Calculated properties

compound & space group & case & functional & remark & result \\
\hline
amorphous carbon-doped silicon oxide (SiCOH) with a methyl/Si molar ratio of unity (represented by Si22C22O33H66) & - & one Xe atom, energetically preferred site in one glass model, centered 2.66 Å from the nearest atom of the unperturbed network, closest approach Xe–H at 2.84 Å & PBE0-D3(BJ) on r2SCAN+rVV10 geometries & not checked against measurements; the glass is a bond-switching model & solution energy (from the free gas, negative if bound) -0.17 eV \\
amorphous SiO_x (x = 1.75) in a supercell of composition Si40O70 & - & one Ar atom, energetically preferred site in one glass model, centered 3.2 Å from the nearest atom of the unperturbed network, closest approach Ar–O at 3.25 Å & r2SCAN on r2SCAN+rVV10 geometries & not checked against measurements; the glass is a bond-switching model & solution energy (from the free gas, negative if bound) -0.09 eV \\
porous organosilicate glass (SiCOH) with a CH3:Si ratio of 2:3 (Si27C18O45H54 model) & - & one Xe atom, energetically preferred site in one glass model, centered 3.34 Å from the nearest atom of the unperturbed network, closest approach Xe–H at 3.38 Å & r2SCAN on r2SCAN+rVV10 geometries & not checked against measurements; the glass is a bond-switching model & solution energy (from the free gas, negative if bound) -0.10 eV \\
hydrogenated amorphous silicon carbonitride (SiCN:H) with 39% H (modelled as Si36N22C28H54) & - & one HCl molecule, at one cell's lowest site, centred 2.79 Å from the nearest atom of the undisturbed glass, closest contact H to H 1.54 Å & r2SCAN+rVV10 & not checked against measurements; the glass is a bond-switching model; for the intact gas, which may also react with the glass & solution energy (from the free gas, negative if bound) -0.47 eV; zero-point correction to the solution energy 0.04 eV \\
TiSi2 & Fddd, No. 70 & C in an interstitial position (C_i), C in its ground-state site, adjacent to 4 Si, carbon reference state: diamond & r2SCAN+rVV10 on rescaled r2SCAN geometries & not checked against measurements & solution energy (without zero-point energy) 1.98 eV \\
Ga_i in amorphous Si2N2O & - & in the 0 charge state, mean over the most stable site of each cell & r2SCAN+rVV10 on r2SCAN geometries & not checked against measurements; a learned potential made the glass; the guest binds to a flaw of the glass in some cells; an electronic state is unsure & solution energy (against bulk Ga) 1.26 eV; solution energy (against a free Ga atom) -1.77 eV \\
Ru_i in amorphous MgSiO3 & - & q = +3 e, Fermi level in mid-gap, arithmetic mean over the global-minimum sites of the cells & r2SCAN+rVV10 on r2SCAN geometries & not checked against measurements; a learned potential made the glass & solution energy (against bulk Ru) 4.95 eV; solution energy (against a free Ru atom) -1.72 eV \\
SiO2 (amorphous, Si:OH = 6:1, model formula Si36O75H6) & - & one He atom, energetically preferred site in one glass model, centered 3.04 Å from the nearest atom of the unperturbed network, closest approach He–O at 3.05 Å & r2SCAN+rVV10 & not checked against measurements; the glass is a bond-switching model & solution energy (from the free gas, negative if bound) -0.04 eV; zero-point correction to the solution energy 0.01 eV \\
an extra In atom in amorphous SiO2 & - & charge +1, Fermi level at mid-gap, mean over cells' lowest sites & HSE06 on r2SCAN geometries & not checked against measurements; a learned potential made the glass & solution energy (against a free In atom) -2.03 eV \\
Mo2N & I4_1/amd, No. 141 & Ta in an interstitial position (Ta_i) & optB86b-vdW on r2SCAN geometries & not checked against measurements; the host's order may not be its lowest; the perfect host can distort, which makes this less sure; the whole cell distorts, so it may depend on the cell's size; a lower, rearranged form of the interstitial may be missing; it pushes an atom of Mo off its site & solution energy (against bulk Ta) 5.71 eV \\
Ni2Al3 & P-3m1, No. 164 & C bound to the Al vacancy, the lowest of the inequivalent Al sites, C next to 4 Ni and 1 Al, including the vacancy's formation, C taken from diamond, removed Al referred to the pure element & PBEsol on rescaled r2SCAN geometries & not checked against measurements & solution energy (without zero-point energy) 4.32 eV \\
additional Na atom in porous low-k organosilicate (SiCOH) containing two CH3 groups for every three Si & - & q = +1 e, Fermi level in mid-gap, arithmetic mean over the global-minimum sites of the cells & r2SCAN meta-GGA & not checked against measurements; the glass is a bond-switching model & solution energy (against bulk Na) -1.23 eV; solution energy (against a free Na atom) -2.31 eV \\
WN & Pm-3m, No. 221 & Mo in an interstitial position (Mo_i) & optB86b-vdW on r2SCAN geometries & not checked against measurements & solution energy (against bulk Mo) 0.15 eV \\
Au_i in amorphous Ni50Zr50 & - & starting positions at the largest voids, after relaxation, mean over sites & PBEsol on r2SCAN geometries & not checked against measurements; a learned potential made the glass & solution energy (against bulk Au) -0.60 eV \\
Ni3Si & Pm-3m, No. 221 & F bound to the Si vacancy, F neighboring 12 Ni, incl. Si vacancy formation, μ_F from HF with H2 as product, μ_Si from pure Si & r2SCAN meta-GGA & not checked against measurements; it has a very soft mode at the vacancy, so its vibrations are rough & solution energy (with zero-point energy) 5.22 eV \\
CoSi2 & Fm-3m, No. 225 & Au at the Co position (Au_Co), Δμi ≤ 0 and vacancy E_f ≥ 0 as the only bounds on the rich limits, no limits from other compounds & optB86b-vdW on r2SCAN geometries & not checked against measurements & solution energy (Co-rich, Au from bulk Au) 1.99 eV; solution energy (Si-rich, Au from bulk Au) 0.65 eV \\
Zr2Al2O7 in the amorphous state & - & one He atom, energetically preferred site in one glass model, centered 2.19 Å from the nearest atom of the unperturbed network, closest approach He–O at 2.30 Å & r2SCAN+rVV10 & not checked against measurements; a learned potential made the glass & solution energy (from the free gas, negative if bound) 0.50 eV; zero-point correction to the solution energy 0.07 eV \\
one additional Ca atom in normal-density a-SiO2 (bond-switching model) & - & q = +1 e, Fermi level in mid-gap, arithmetic mean over the global-minimum sites of the cells & r2SCAN+rVV10 on r2SCAN geometries & not checked against measurements; the glass is a bond-switching model & solution energy (against bulk Ca) -1.12 eV; solution energy (against a free Ca atom) -3.36 eV \\
Al3Sc & Pm-3m, No. 221 & Si at the Al position (Si_Al) & PBEsol on r2SCAN geometries & not checked against measurements & solution energy (against bulk Si and bulk Al) 0.17 eV \\
W2N & I41/amd & Al on N's site & RPBE on r2SCAN geometries & not checked against measurements; the host's order may not be its lowest & solution energy (against bulk Al and N2) 5.27 eV \\
Mo2C & Pbcn, No. 60 & Ni at the Mo position (Ni_Mo), Δμi ≤ 0 and vacancy E_f ≥ 0 as the only bounds on the rich limits, no limits from other compounds & r2SCAN meta-GGA & not checked against measurements & solution energy (Mo-rich, Ni from bulk Ni) 1.14 eV; solution energy (C-rich, Ni from bulk Ni) 0.88 eV \\
Si28B6P4O75 model of BPSG with three B and two P for every 14 Si & - & one HCl molecule, energetically preferred site in one glass model, centered 2.9 Å from the nearest atom of the unperturbed network, closest approach H–O at 1.61 Å & r2SCAN+rVV10 & not checked against measurements; the glass is a bond-switching model; for the intact gas, which may also react with the glass & solution energy (from the free gas, negative if bound) -0.54 eV; zero-point correction to the solution energy 0.05 eV \\
Cu & Fm-3m, No. 225 & Al at a substitutional site (Al_Cu) & r2SCAN meta-GGA & not checked against measurements & solution energy (against bulk Al) -0.73 eV \\
HfSiO4 in the amorphous state & - & one triplet O2 molecule, lowest-energy solute site in one amorphous cell, centred 2.65 Å from the nearest atom of the solute-free host, minimum solute–host separation r(O–O) = 2.74 Å & rev-vdW-DF2 on r2SCAN+rVV10 geometries & not checked against measurements; a learned potential made the glass; the search can miss sites where the gas takes an electron or reacts & solution energy (from the free gas, negative if bound) -0.04 eV \\